Sm2InGe2 in P4/mbm, no. 127 by DFT (r2SCAN) → unscreened plasma frequency 3.5 eV, root-mean-square Fermi velocity 0.52 ×10⁶ m/s, electronic density of states N(E_F) for both spin directions 0.41 per eV per atom, EPC constant λ 0.54, transport e-ph coupling strength (λ_tr) 0.55, median phonon energy weighted by α_tr²F(ω)/ω 11 meV
BaCuSn2 in Cmcm, no. 63 by DFT (r2SCAN) → unscreened plasma frequency 4.2 eV, root-mean-square Fermi velocity 0.66 ×10⁶ m/s, electronic density of states N(E_F) for both spin directions 0.42 per eV per atom, EPC constant λ 0.47, transport e-ph coupling strength (λ_tr) 0.48, median phonon energy weighted by α_tr²F(ω)/ω 9.0 meV
ScZn2 in P63/mmc, no. 194 by DFT (r2SCAN) → unscreened plasma frequency 3.3 eV, root-mean-square Fermi velocity 0.29 ×10⁶ m/s, electronic density of states N(E_F) for both spin directions 0.80 per eV per atom, EPC constant λ 0.46, transport e-ph coupling strength (λ_tr) 0.47, median phonon energy weighted by α_tr²F(ω)/ω 18 meV
ScOsGe in P-62m, no. 189 by DFT (r2SCAN) → unscreened plasma frequency 2.5 eV, root-mean-square Fermi velocity 0.43 ×10⁶ m/s, ω_log 17 meV, λ-weighted rms phonon frequency √⟨ω²⟩ 20 meV, electron-phonon coupling constant λ times mean square phonon energy 150 meV², phonon energy at 50% of the integrated e-ph coupling strength λ 16 meV
Cu6ZnGe in P-6m2, no. 187 by DFT (r2SCAN) → unscreened plasma frequency 7.0 eV, root-mean-square Fermi velocity 0.88 ×10⁶ m/s, ω_log 15 meV, λ-weighted rms phonon frequency √⟨ω²⟩ 17 meV, electron-phonon coupling constant λ times mean square phonon energy 88 meV², phonon energy at 50% of the integrated e-ph coupling strength λ 15 meV
Sr2ZnSn3 in P63/mmc, no. 194 by PBEsol + spin-orbit coupling → plasma frequency along the a axis 1.6 eV, ħω_p,c 1.2 eV
SrLaPt2As2 in P-3m1 by PBEsol + spin-orbit coupling → unscreened plasma frequency 3.5 eV, root-mean-square Fermi velocity 0.60 ×10⁶ m/s, electronic density of states N(E_F) for both spin directions 0.28 per eV per atom, EPC constant λ 0.33, transport e-ph coupling strength (λ_tr) 0.33, median phonon energy weighted by α_tr²F(ω)/ω 9.4 meV
Pt2Al3 in P-3m1 by PBEsol + spin-orbit coupling → unscreened plasma frequency 5.2 eV, root-mean-square Fermi velocity 0.96 ×10⁶ m/s, electronic density of states N(E_F) for both spin directions 0.18 per eV per atom, EPC constant λ 0.17, transport e-ph coupling strength (λ_tr) 0.17, median phonon energy weighted by α_tr²F(ω)/ω 17 meV
BaPd2As2 in P4/mmm, no. 123 by DFT (r2SCAN) → plasma frequency along the a axis 4.7 eV, ħω_p,c 3.2 eV
Sr3Al2Ge2 in Immm by DFT (r2SCAN) → plasma frequency along the a axis 3.0 eV, plasma frequency along the b axis 2.6 eV, ħω_p,c 0.73 eV
ZrPtCu4 in F-43m, no. 216 by PBEsol + spin-orbit coupling → unscreened plasma frequency 2.3 eV, root-mean-square Fermi velocity 0.34 ×10⁶ m/s, ω_log 15 meV, λ-weighted rms phonon frequency √⟨ω²⟩ 17 meV, electron-phonon coupling constant λ times mean square phonon energy 42 meV², phonon energy at 50% of the integrated e-ph coupling strength λ 14 meV
Sc3CuO in Cmcm by DFT (r2SCAN) → unscreened plasma frequency 2.4 eV, root-mean-square Fermi velocity 0.19 ×10⁶ m/s, electronic density of states N(E_F) for both spin directions 0.95 per eV per atom, EPC constant λ 0.51, transport e-ph coupling strength (λ_tr) 0.52, median phonon energy weighted by α_tr²F(ω)/ω 22 meV